When VMgKF6 in Imma is calculated with r²SCAN+U shifted to the HSE06 gap, the onset of direct absorption at 1 per μm is 6.37 eV, the calculated onset above band gap is 2.62 eV, the onset of direct absorption at 10 per μm is 6.42 eV, the direct absorption at 589 nm is 0.00 per μm and the efficiency of an ideal solar cell 0.5 μm thick by direct absorption is 0.0 %. When Na3Au(S2O3)2·2H2O in P21/c is calculated with r²SCAN shifted to the HSE06 gap, the onset of direct absorption at 1 per μm is 4.59 eV, the calculated onset above band gap is 0.01 eV, the onset of direct absorption at 10 per μm is 4.69 eV, the direct absorption at 589 nm is 0.00 per μm and the efficiency of an ideal solar cell 0.5 μm thick by direct absorption is 0.0 %. We ran r²SCAN shifted to the HSE06 gap on GeAs2O7 in P-1 and found that its onset of direct absorption at 1 per μm is 5.47 eV, its calculated onset above band gap is 0.72 eV, its onset of direct absorption at 10 per μm is 6.05 eV, its direct absorption at 589 nm is 0.00 per μm and its efficiency of an ideal solar cell 0.5 μm thick by direct absorption is 0.0 %. We ran r²SCAN+U shifted to the HSE06 gap on ferric orthophosphate in Pna21 and found that its onset of direct absorption at 1 per μm is 4.38 eV, its calculated onset above band gap is 0.00 eV, its onset of direct absorption at 10 per μm is 4.49 eV, its direct absorption at 589 nm is 0.00 per μm and its efficiency of an ideal solar cell 0.5 μm thick by direct absorption is 0.0 %. We ran r²SCAN+rVV10 shifted to the HSE06 gap on Rb2PtO6H6 in P-3 and found that its onset of direct absorption at 1 per μm is 4.89 eV, its calculated onset above band gap is 0.23 eV, its onset of direct absorption at 10 per μm is 6.31 eV, its direct absorption at 589 nm is 0.00 per μm and its efficiency of an ideal solar cell 0.5 μm thick by direct absorption is 0.0 %. We ran r²SCAN shifted to the HSE06 gap on K2H2P2O6·2H2O in P21/c and found that its onset of direct absorption at 1 per μm is 7.08 eV, its calculated onset above band gap is 0.24 eV, its onset of direct absorption at 10 per μm is 7.54 eV, its direct absorption at 589 nm is 0.00 per μm and its efficiency of an ideal solar cell 0.5 μm thick by direct absorption is 0.0 %. We ran r²SCAN shifted to the HSE06 gap on MoBa2O5 in I4mm and found that its onset of direct absorption at 1 per μm is 4.66 eV, its calculated onset above band gap is 0.17 eV, its onset of direct absorption at 10 per μm is 5.03 eV, its direct absorption at 589 nm is 0.00 per μm and its efficiency of an ideal solar cell 0.5 μm thick by direct absorption is 0.0 %. We ran r²SCAN+rVV10 shifted to the HSE06 gap on ordered Rb0.5Na0.5I in R-3m and found that its onset of direct absorption at 1 per μm is 4.75 eV, its calculated onset above band gap is 0.01 eV, its onset of direct absorption at 10 per μm is 5.61 eV, its direct absorption at 589 nm is 0.00 per μm and its efficiency of an ideal solar cell 0.5 μm thick by direct absorption is 0.0 %. We ran r²SCAN shifted to the HSE06 gap on TlPdInF6 in C2 and found that its onset of direct absorption at 1 per μm is 3.51 eV, its calculated onset above band gap is 0.04 eV, its onset of direct absorption at 10 per μm is 4.92 eV, its direct absorption at 589 nm is 0.00 per μm and its efficiency of an ideal solar cell 0.5 μm thick by direct absorption is 0.6 %. We ran r²SCAN shifted to the HSE06 gap on olshanskyite (Ca2[B3O3(OH)6](OH)·3H2O) and found that its onset of direct absorption at 1 per μm is 7.38 eV, its calculated onset above band gap is 0.30 eV, its onset of direct absorption at 10 per μm is 8.56 eV, its direct absorption at 589 nm is 0.00 per μm and its efficiency of an ideal solar cell 0.5 μm thick by direct absorption is 0.0 %. When LaTlNa2Cl6 in R3 is calculated with r²SCAN+rVV10 shifted to the HSE06 gap, the onset of direct absorption at 1 per μm is 5.49 eV, the calculated onset above band gap is 0.03 eV, the onset of direct absorption at 10 per μm is 6.14 eV, the direct absorption at 589 nm is 0.00 per μm and the efficiency of an ideal solar cell 0.5 μm thick by direct absorption is 0.0 %. When Rb3ErP2O8 in P-3m1 is calculated with r²SCAN shifted to the HSE06 gap (remark: 4f levels left out), the onset of direct absorption at 1 per μm is 7.38 eV, the calculated onset above band gap is 0.83 eV, the onset of direct absorption at 10 per μm is 7.83 eV, the direct absorption at 589 nm is 0.00 per μm and the efficiency of an ideal solar cell 0.5 μm thick by direct absorption is 0.0 %.